formula; symmetry; theory; result
Al13Mg3; Amm2; r2SCAN meta-GGA; maximum ρλ over the transport axes 8.41 ×10⁻¹⁶ Ω m²
SrAu2Ga2Sn; P-3m1; r2SCAN meta-GGA; maximum ρλ over the transport axes 34.8 ×10⁻¹⁶ Ω m²
ZnNbTi; C2/m; r2SCAN meta-GGA; maximum ρλ over the transport axes 28.3 ×10⁻¹⁶ Ω m²
Cu2TiSn; P4/mmm; r2SCAN meta-GGA; maximum ρλ over the transport axes 29.8 ×10⁻¹⁶ Ω m²
RhMnSe4; P2/m; r²SCAN+rVV10; maximum ρλ over the transport axes 40.1 ×10⁻¹⁶ Ω m²
In3Ni2; P-3m1; r2SCAN meta-GGA; maximum ρλ over the transport axes 20.2 ×10⁻¹⁶ Ω m²
BiSnZn2Ba; P4/nmm; r²SCAN+rVV10; maximum ρλ over the transport axes 157 ×10⁻¹⁶ Ω m²
PtRhW; I4mm; r2SCAN meta-GGA; maximum ρλ over the transport axes 19.6 ×10⁻¹⁶ Ω m²
Mo2Ag3O8; Cmce; r2SCAN meta-GGA; "maximum ρλ over the transport axes 843 ×10⁻¹⁶ Ω m²; current spin polarization -99 %"
AuCuPd2; R3m; r2SCAN meta-GGA; maximum ρλ over the transport axes 16.1 ×10⁻¹⁶ Ω m²
AuCa2P; Amm2; r2SCAN meta-GGA; maximum ρλ over the transport axes 416 ×10⁻¹⁶ Ω m²
RhNb4Ta4; I4/mmm; r2SCAN meta-GGA; maximum ρλ over the transport axes 13.2 ×10⁻¹⁶ Ω m²
Ce3N2Te2; C2/m; r2SCAN meta-GGA; "maximum ρλ over the transport axes 156 ×10⁻¹⁶ Ω m²; current spin polarization 100 %"
Ga3ZnY4; Imm2; r2SCAN meta-GGA; "maximum ρλ over the transport axes 69.2 ×10⁻¹⁶ Ω m²; current spin polarization 7 %"
GaSc3N; Cmcm; r2SCAN meta-GGA; maximum ρλ over the transport axes 168 ×10⁻¹⁶ Ω m²
PtY4AsS2; P2/m; r2SCAN meta-GGA; maximum ρλ over the transport axes 37.7 ×10⁻¹⁶ Ω m²
Al6Mn6Ti; Imm2; r2SCAN meta-GGA; maximum ρλ over the transport axes 50.1 ×10⁻¹⁶ Ω m²
Zr3Y; Cmcm; r2SCAN meta-GGA; maximum ρλ over the transport axes 37.5 ×10⁻¹⁶ Ω m²
Pd4CuTe; Cmcm; r2SCAN meta-GGA; maximum ρλ over the transport axes 19.7 ×10⁻¹⁶ Ω m²
RhNi2Ca4C5; C2/m; r2SCAN meta-GGA; maximum ρλ over the transport axes 440 ×10⁻¹⁶ Ω m²
TiCe4O4Se4; C2/m; r2SCAN meta-GGA; "maximum ρλ over the transport axes 317 ×10⁻¹⁶ Ω m²; current spin polarization 100 %"
Mg3Pt2Sn; Pmc21; r2SCAN meta-GGA; maximum ρλ over the transport axes 19.6 ×10⁻¹⁶ Ω m²
Zn5Au3Sc2; Cmc21; r2SCAN meta-GGA; maximum ρλ over the transport axes 54.5 ×10⁻¹⁶ Ω m²
In2Ni4YCa; Pmm2; r2SCAN meta-GGA; maximum ρλ over the transport axes 17.3 ×10⁻¹⁶ Ω m²
Y6C3Te2; C2/m; r2SCAN meta-GGA; "maximum ρλ over the transport axes 99.4 ×10⁻¹⁶ Ω m²; current spin polarization 18 %"
YMgRh2Si2; P-3m1; r2SCAN meta-GGA; maximum ρλ over the transport axes 18.4 ×10⁻¹⁶ Ω m²
Fe2Ni8As; C2/m; r2SCAN meta-GGA; "maximum ρλ over the transport axes 14.5 ×10⁻¹⁶ Ω m²; current spin polarization 71 %"
CaCuGa; C2/m; r2SCAN meta-GGA; maximum ρλ over the transport axes 22.4 ×10⁻¹⁶ Ω m²
InTiPt2; Pmmn; r2SCAN meta-GGA; maximum ρλ over the transport axes 19.5 ×10⁻¹⁶ Ω m²
Pa3CeCs3Se8; R-3m; r²SCAN+rVV10; "maximum ρλ over the transport axes 165 ×10⁻¹⁶ Ω m²; current spin polarization 100 %"
AuRuLa2; P2/m; r2SCAN meta-GGA; maximum ρλ over the transport axes 22.6 ×10⁻¹⁶ Ω m²
GaPd2Ba; P63/mmc; r2SCAN meta-GGA; maximum ρλ over the transport axes 74.0 ×10⁻¹⁶ Ω m²